Simulation summary

| Compound | Symmetry | System | Theory | Remark | Result |
|---|---|---|---|---|---|
| wurtzite aluminium nitride | P63mc | complex formed by yttrium on the aluminum site and yttrium on the aluminum site, charge -1, spin 1/2, about Cs symmetry, nucleus: N with 3 Al at 1.82 to 1.86 Å and 1 Y at 2.17 Å, 2.17 Å from the atom with the most spin, mean of 2 alike | HSE06 | - | p contribution to the site's PAW-sphere spin magnetisation 0.009 electrons |
| α-quartz germanium(IV) oxide | P3121 | complex formed by nitrogen on the oxygen site and yttrium on the germanium site, charge 0, spin 1, about C1 symmetry, nucleus: O with 2 Ge at 1.73 to 1.74 Å, 2.78 Å from the atom with the most spin | HSE06 | - | p contribution to the site's PAW-sphere spin magnetisation 0.013 electrons |
| monoclinic zirconium(IV) oxide | - | palladium on the zirconium site, charge -1, spin 1/2, about C1 symmetry, nucleus: O with 2 Zr at 2.00 to 2.08 Å and 1 Pd at 2.24 Å, 2.24 Å from the atom with the most spin | HSE06 | - | p contribution to the site's PAW-sphere spin magnetisation 0.104 electrons |
| monoclinic HfO2 | P21/c | Al on Hf's site next to La on Hf's site, charge -1, spin 1/2, about C1 symmetry, nucleus: O with 3 Hf at 2.05 to 2.12 Å, 4.76 Å from the atom with the most spin | HSE06 | this charge is never the stable one | p contribution to the site's PAW-sphere spin magnetisation 0.015 electrons |
| β-gallium sesquioxide | C2/m | complex formed by fluorine on the oxygen site and magnesium on the gallium site, charge +1, spin 1/2, on the O site with 3 Ga at a mean 1.91 Å and the Ga site with 6 O at a mean 2.00 Å, about C1 symmetry, nucleus: O with 3 Ga at 1.84 to 1.97 Å, 3.04 Å from the atom with the most spin | HSE06 | - | p contribution to the site's PAW-sphere spin magnetisation 0.019 electrons |
| HfSiO4 | I41/amd | Cu on Hf's site, charge +1, spin 2, about C1 symmetry, nucleus: O with 1 Si at 1.71 Å and 1 Hf at 2.39 Å, 2.45 Å from the atom with the most spin | HSE06 | a lower, rearranged state exists | p contribution to the site's PAW-sphere spin magnetisation 0.693 electrons |
| α-aluminum(III) oxide | R-3c | complex formed by carbon on the oxygen site and a copper interstitial, charge 0, spin 1/2, about C1 symmetry, nucleus: O with 4 Al at 1.85 to 2.10 Å and 1 Cu at 2.10 Å, 2.1 Å from the atom with the most spin | HSE06 | - | p contribution to the site's PAW-sphere spin magnetisation 0.026 electrons |
| low quartz (silicon(IV) oxide) | - | complex formed by carbon on the silicon site and hafnium on the silicon site, charge +1, spin 1/2, about C1 symmetry, nucleus: O with 2 Si at 1.60 to 1.62 Å, 2.52 Å from the atom with the most spin | HSE06 | - | p contribution to the site's PAW-sphere spin magnetisation 0.055 electrons |
| rutile tin(IV) oxide | P42/mnm | silver on the tin site, charge 0, spin 1/2, about C2h symmetry, nucleus: O with 1 Ag at 2.03 Å and 2 Sn at 2.07 to 2.09 Å, 2.03 Å from the atom with the most spin, mean of 2 alike | HSE06 | - | p contribution to the site's PAW-sphere spin magnetisation 0.032 electrons |
| hexagonal boron nitride | - | magnesium on the boron site, at the measured lattice, charge +1, spin 1, about C3v symmetry, nucleus: N with 2 B at 1.43 Å and 1 Mg at 1.99 Å, with the most spin, mean of 3 alike | HSE06 | - | p contribution to the site's PAW-sphere spin magnetisation 0.388 electrons |
| hafnium zirconate (HfZrO4) | Pc | complex formed by magnesium on the hafnium site and silicon on the hafnium site, polar orthorhombic phase, Hf and Zr in alternate (001) planes, charge -1, spin 1/2, about C1 symmetry, nucleus: O with 2 Hf at 2.08 to 2.15 Å, 1 Zr at 2.20 Å and 1 O at 2.34 Å, 2.34 Å from the atom with the most spin | HSE06 | this charge is never the stable one | p contribution to the site's PAW-sphere spin magnetisation 0.186 electrons |
| wurtzite zinc monoxide | - | complex formed by silver on the zinc site and a zinc vacancy, charge -2, spin 1/2, about Cs symmetry, nucleus: O with 3 Zn at 1.89 Å, 3.33 Å from the atom with the most spin, mean of 2 alike | HSE06 | - | p contribution to the site's PAW-sphere spin magnetisation 0.007 electrons |
| wurtzite GaN | P63mc | Li on Ga's site next to interstitial Li, charge +1, spin 1, about Cs symmetry, nucleus: N with 3 Ga at 1.94 to 1.98 Å and 1 Li at 1.96 Å, with the most spin, mean of 2 alike | HSE06 | - | p contribution to the site's PAW-sphere spin magnetisation 0.510 electrons |
| rock-salt magnesium monoxide | - | complex formed by boron on the magnesium site and an oxygen vacancy, charge +2, spin 1/2, about Cs symmetry, nucleus: O with 6 Mg at 2.08 to 2.13 Å, 3.67 Å from the atom with the most spin | HSE06 | - | p contribution to the site's PAW-sphere spin magnetisation 0.012 electrons |
| cubic Y2O3 | Ia-3 | Ge on Y's site next to Si on Y's site, charge +1, spin 1/2, on the Y site with 6 O at a mean 2.28 Å and the Y site with 6 O at a mean 2.28 Å, about C1 symmetry, nucleus: O with 1 Ge at 1.85 Å and 3 Y at 2.36 to 2.48 Å, 1.85 Å from the atom with the most spin | HSE06 | this charge is never the stable one | p contribution to the site's PAW-sphere spin magnetisation 0.043 electrons |
| anatase TiO2 | I41/amd | Mg on Ti's site next to interstitial H, charge 0, spin 1/2, about Cs symmetry, nucleus: Ti with 6 O at 1.84 to 2.06 Å, 2.06 Å from the atom with the most spin, the higher in isotropic coupling's size of 2 such | HSE06 | this charge is never the stable one | p contribution to the site's PAW-sphere spin magnetisation -0.003 electrons; d-projected spin magnetization within the atom's PAW sphere -0.022 electrons |
| sinoite (disilicon dinitride oxide) | - | nickel on the silicon site, charge -2, spin 1, about C1 symmetry, nucleus: N with 2 Si at 1.65 Å and 1 Ni at 1.95 Å, 1.95 Å from the atom with the most spin, mean of 2 alike | HSE06 | - | p contribution to the site's PAW-sphere spin magnetisation 0.033 electrons |
| zirconium(IV) silicate (ZrSiO4) | I41/amd | complex formed by fluorine on the oxygen site and a zirconium vacancy, charge 0, spin 1/2, about C1 symmetry, nucleus: O with 1 Si at 1.69 Å and 1 Zr at 2.41 Å, with the most spin | HSE06 | this charge is never the stable one | p contribution to the site's PAW-sphere spin magnetisation 0.704 electrons |